Ba2Ca2BiTe2Br (space group I4/mmm)
functional: PET-OMat-S (machine-learned potential)
remark: doubtful: the cell and its end members may not have kept one structure
enthalpy of mixing ΔH_mix from the I4/mmm end members Ba4BiTe2Br and Ca4BiTe2Br: 60.82 meV per atom